Q: What does r2SCAN-D4//ωB97X-D3(BJ) give for the gas-phase dissociative electron attachment e⁻ + Cu(acac)(N2) → Cu(acac)⁻ + N2 (acac: acetylacetonato) (remark: not checked against measurements)?
A: The thermochemical threshold E_th(0 K) is 0.64 eV.

Q: What does ωB97M-V//ωB97X-D3(BJ) give for electron-impact ion-pair formation from gas-phase Sn(SiH3)4 yielding Sn(SiH3)3⁺ and SiH3⁻ (remark: not checked against measurements)?
A: The thermochemical threshold E_th(0 K) is 8.07 eV.

Q: What does ωB97M-V//ωB97X-D3(BJ) give for F⁺ fragment ion production via e⁻ + AlF(NH2)2 → Al(NH2)2 + F⁺ + 2e⁻ in the gas phase (remark: not checked against measurements)?
A: The thermochemical threshold E_th(0 K) is 24.38 eV.

Q: What does ωB97M-V//ωB97X-D3(BJ) give for the dissociative attachment process e + SiF3I → F + SiF2I⁻ in the gas phase (remark: not checked against measurements)?
A: The thermochemical threshold E_th(0 K) is 3.73 eV.

Task: estimate the B2GP-PLYP-D3(BJ)//ωB97X-D3(BJ) result for dissociative electron capture by gaseous GaFI to give GaF + I⁻ (remark: not checked against measurements).
Answer: thermochemical threshold E_th(0 K) -2.11 eV

Q: What does CCSD(T)//ωB97X-D3(BJ) give for the dissociative attachment process e + GeF2Cl2 → Cl + GeF2Cl⁻ in the gas phase (remark: not checked against measurements)?
A: The thermochemical threshold E_th(0 K) is 0.19 eV.

Q: What does ωB97M-V//ωB97X-D3(BJ) give for the gas-phase DI channel e⁻ + SeO3 → 2e⁻ + SeO2⁺ + O (remark: not checked against measurements)?
A: The thermochemical threshold E_th(0 K) is 13.50 eV.

Q: What does B2GP-PLYP-D3(BJ)//ωB97X-D3(BJ) give for the dissociative attachment process e + WOS → S + WO⁻ in the gas phase (remark: not checked against measurements; a ground state's spin is unsure)?
A: The thermochemical threshold E_th(0 K) is 4.10 eV.

Q: What does PBE0-D3(BJ)//ωB97X-D3(BJ) give for the dissociative attachment process e + PdF4 → F + PdF3⁻ in the gas phase (remark: not checked against measurements)?
A: The thermochemical threshold E_th(0 K) is -2.84 eV.

Q: What does r2SCAN-D4//ωB97X-D3(BJ) give for the gas-phase dissociative ionization e⁻ + GeMe2(CF3) → GeMe2 + CF3⁺ + 2 e⁻ (remark: not checked against measurements; a structure keeps a stray imaginary mode)?
A: The thermochemical threshold E_th(0 K) is 11.26 eV.

Task: estimate the ωB97M-V//ωB97X-D3(BJ) result for dissociative electron capture by gaseous CHBr to give CBr + H⁻ (remark: not checked against measurements; a ground state's spin is unsure).
Answer: thermochemical threshold E_th(0 K) 2.69 eV

Task: estimate the ωB97M-V//ωB97X-D3(BJ) result for the gas-phase dissociative electron attachment e⁻ + W(tBu)F5 → WF5 + tBu⁻ (remark: not checked against measurements).
Answer: thermochemical threshold E_th(0 K) 1.80 eV

Task: estimate the B2GP-PLYP-D3(BJ)//ωB97X-D3(BJ) result for the gas-phase dissociative electron attachment e⁻ + RuMeCl2 → RuMeCl⁻ + Cl (remark: not checked against measurements).
Answer: thermochemical threshold E_th(0 K) 1.49 eV

Task: estimate the PBE0-D3(BJ)//ωB97X-D3(BJ) result for the gas-phase dissociative ionization e⁻ + Me-amd → CH3NC(CH3)NCH2 + H⁺ + 2 e⁻ (parent molecule: the neutral radical of the N,N'-dimethylacetamidinato ligand) (remark: not checked against measurements).
Answer: thermochemical threshold E_th(0 K) 15.51 eV

Task: estimate the ωB97M-V//ωB97X-D3(BJ) result for the electron-impact fragmentation of SiFClI2 gas into the cation SiFI2⁺ and the atomic anion Cl⁻ (remark: not checked against measurements).
Answer: thermochemical threshold E_th(0 K) 8.53 eV

Task: estimate the B2GP-PLYP-D3(BJ)//ωB97X-D3(BJ) result for the electron-impact fragmentation of MoF5(OH) gas into the cation MoF4(OH)⁺ and the atomic anion F⁻ (remark: not checked against measurements; a structure keeps a stray imaginary mode).
Answer: thermochemical threshold E_th(0 K) 9.62 eV

Task: estimate the ωB97M-V//ωB97X-D3(BJ) result for the gas-phase dissociative electron attachment e⁻ + SnCl4(OMe2) → SnCl3(OMe2)⁻ (as loosely held pieces) + Cl (remark: not checked against measurements).
Answer: thermochemical threshold E_th(0 K) -0.41 eV

Q: What does ωB97M-V//ωB97X-D3(BJ) give for the gas-phase ion-pair formation e⁻ + WO2(OMe)2 → WO(OMe)2⁺ + O⁻ + e⁻ (remark: not checked against measurements)?
A: The thermochemical threshold E_th(0 K) is 12.62 eV.

Task: estimate the CCSD(T)//ωB97X-D3(BJ) result for Br⁺ fragment ion production via e⁻ + RuClBr3 → RuClBr2 + Br⁺ + 2e⁻ in the gas phase (remark: not checked against measurements; some of this molecule's thresholds have a large triples correction).
Answer: thermochemical threshold E_th(0 K) 13.66 eV

Q: What does ωB97M-V//ωB97X-D3(BJ) give for Ru(C6H6)⁻ formation from gaseous Ru(C6H6)2 by electron-induced dipolar dissociation with loss of C6H6⁺ (remark: not checked against measurements)?
A: The thermochemical threshold E_th(0 K) is 10.68 eV.

Q: What does PBE0-D3(BJ)//ωB97X-D3(BJ) give for the gas-phase DI channel e⁻ + GeH2Br2 → 2e⁻ + GeHBr2⁺ + H (remark: not checked against measurements)?
A: The thermochemical threshold E_th(0 K) is 11.14 eV.

Q: What does B2GP-PLYP-D3(BJ)//ωB97X-D3(BJ) give for the electron-induced dipolar dissociation of gaseous FSO3H into OSFO2⁻ and H⁺ (parent molecule: fluorosulfonic acid) (remark: not checked against measurements)?
A: The thermochemical threshold E_th(0 K) is 12.96 eV.

Q: What does CCSD(T)//ωB97X-D3(BJ) give for the gas-phase dissociative ionization e⁻ + disilazane → SiH3NHSiH2 + H⁺ + 2 e⁻ (remark: not checked against measurements)?
A: The thermochemical threshold E_th(0 K) is 17.48 eV.

Q: What does r2SCAN-D4//ωB97X-D3(BJ) give for the gas-phase dissociative ionization e⁻ + Rh(allyl)(CO)3 → Rh(allyl)(CO)2⁺ + CO + 2 e⁻ (remark: not checked against measurements)?
A: The thermochemical threshold E_th(0 K) is 8.69 eV.